[PBEsol on HSE06 geometries] HfO2 [Pca21], Al on Hf's site next to Ta on Hf's site, charge -1, spin 1/2, about C1 symmetry, nucleus: Hf with 7 O at 2.02 to 2.28 Å, 3.42 Å from the atom with the most spin (remark: the electron may be partly the host's own): spin-up minus spin-down electron count in the atom's Voronoi cell = 0.015 electrons